DFT results

formula & space group & theory & plasma frequency [eV] & root-mean-square Fermi velocity [×10⁵ m/s] & interconnect figure of merit ρλ [×10⁻¹⁶ Ω m²] & ω_p,min [eV] & ħω_p (max) [eV] & product of bulk resistivity and mean free path (ρ_0λ) along the optimal axis [×10⁻¹⁶ Ω m²] \\
\hline
tetragonal Ca2Rh5ZnSi2 & #127 & r²SCAN & 2.92 & 3.71 & 24.5 & 2.60 & 3.46 & 16.2 \\